Computed values

AM05 run on Co2Au2GaSb (No. 187) (remark: doubtful: it includes the strain energy of another functional's geometry) finished: formation energy from the elements = 0.1 eV per atom